Computed values

LDA+U gives MnGeO₂ (Cmc2₁, no. 36) ((010)-plane biaxial strain: +1%) a max. atomic spin moment m_s of 4.588 Bohr magnetons. PET-OMat-S (machine-learned potential) predicts that VPd₃ (P6₃/mmc, no. 194) has a formation energy from the elements of -0.3 eV/atom. PET-OMat-S (machine-learned potential) gives tetragonal Mo5Si3 (I4/mcm) (-0.75% uniaxial strain along [110]) an E(ε) − E(0) of 0.914 meV per atom and a uniaxial stress σ (positive in tension) of -2.686 GPa. r²SCAN gives TlBiF6 (R-3) an atomic volume of 16 Å³ per atom. HISS gives SrCr2O5 (P21/m) (on the lattice of SrV2O5) (remark: doubtful) a max. atomic spin moment m_s of 1.663 Bohr magnetons. rev-vdW-DF2 gives Pt3SeS3Te2 (P3m1) (P3m1 order with 17% unlike pairs) an atomic volume of 20 Å³ per atom. PBEsol+D3(BJ) predicts that Hf₂NbMo₃ (R3̄m, no. 166) ((0001)-plane biaxial strain: +1%) has an atomic volume of 18 Å³ per atom. r2SCAN+D3(BJ) predicts that C14H16Cu2N8S4 (P-1) (remark: without LO-TO splitting) has a highest Γ-point phonon frequency of 3621 cm⁻¹. SCAN gives Mg₄Pt₂Ag (R3̄m, no. 166) (remark: doubtful: it includes the strain energy of another functional's geometry) a formation energy from the elements of -0.8 eV/atom. optB88-vdW gives CoAg (P3m1) a magnetic moment per atom of 0.8 μB/atom. PBEsol predicts that SnPb₃STe₃ (P3m1, no. 156) has an atomic volume of 39 Å³ per atom. LDA predicts that ScAl4N5 (Immm) (remark: doubtful: it includes the strain energy of another functional's geometry) has a formation energy from the elements of -1.7 eV/atom. PBEsol predicts that Mg₄Zn₄S₇Se (P3m1, no. 156) ((101̄0)-plane biaxial strain: -3%) has a calculated E_g of 1.8 eV. MACE-MPA-0 (machine-learned potential) gives Fe5RhPt2 (I4/mmm) (+2% biaxial strain in the (001) plane) an atomic volume of 14 Å³ per atom. PBEsol+DMFT predicts that NbS₂ (P6̄m2, no. 187) has a max. long-lived d moment (PM state) of 0.237 Bohr magnetons, a maximum equal-time d-shell moment of 1.689 Bohr magnetons and a ratio of the quasiparticle effective mass to the band mass of 1.160. GFN1-xTB (tight binding) predicts that Pb₄SSe₂Te (C2/m, no. 12) ((001)-plane biaxial strain: +0.75%) has an E(ε) − E(0) of 1.349 meV per atom and a mean biaxial stress (tension positive) of 1.099 GPa.